First-principles data

| Compound | Functional | Result |
|---|---|---|
| NV⁻ center in diamond with two Ge atoms at back sites under (−2, +2, +2)% strain | Our DFT code (PBE, 216 sites) | D value 2102 MHz; carbon-13 dipolar hyperfine constant b at the C1 site 24.5 MHz |
| NV⁻ in 3C-SiC with side Sn and back Sn+Sn at (+2, +2, −1)% strain | VASP (PBE) | D value 1501 MHz; a_iso(¹³C) at C1 94.6 MHz; carbon-13 dipolar hyperfine constant b at the C1 site 18.0 MHz |